First-principles data

HSE06 gives an Y interstitial (Y_{i}) in silicon (charge +2, spin 1/2, about C3v symmetry, nucleus: Si with 4 Si at 2.35 to 2.36 Å, 6.11 Å from the atom with the most spin, mean of 6 alike) an atomic spin population (Voronoi partitioning) of 0.007 electrons, a s-orbital spin population in the atom's PAW sphere of 0.001 electrons and a p contribution to the site's PAW-sphere spin magnetisation of 0.001 electrons.
PBEsol on HSE06 geometries gives substitutional As on the Si site next to a Si-site vacancy (As_{Si}–V_{Si}) in alpha-quartz silicon dioxide (charge 0, spin 1/2, about C1 symmetry, nucleus: Si with 4 O at 1.61 to 1.62 Å, 3.12 Å from the atom with the most spin) an atomic spin population (Voronoi partitioning) of 0.000 electrons.
r2SCAN on HSE06 geometries predicts that substitutional C on the Si site next to substitutional C on the Si site (C_{Si}–C_{Si}) in β-silicon nitride (P63/m) (charge +1, spin 1/2, about Cs symmetry, nucleus: C with 4 N at 1.46 to 1.53 Å, part of the defect, 1.46 Å from the atom with the most spin) has an atomic spin population (Voronoi partitioning) of -0.013 electrons.
r2SCAN on HSE06 geometries predicts that substitutional F on the C site next to an O interstitial (F_{C}–O_{i}) in 4H-silicon carbide (4H polytype, charge 0, spin 1/2, on the quasi-cubic site of C, about Cs symmetry, nucleus: C with 4 Si at 1.87 to 1.89 Å, 4.54 Å from the atom with the most spin, mean of 2 alike) (remark: probably depends on the cell's size) has an atomic spin population (Voronoi partitioning) of 0.007 electrons.
PBEsol on HSE06 geometries gives substitutional Ti on the Hf site next to an O-site vacancy (Ti_{Hf}–V_{O}) in monoclinic hafnium dioxide (charge +1, spin 1/2, on the O site with 3 Hf at a mean 2.08 Å, about C1 symmetry, nucleus: Ti with 6 O at 1.96 to 2.28 Å, part of the defect and with the most spin) an atomic spin population (Voronoi partitioning) of 0.747 electrons.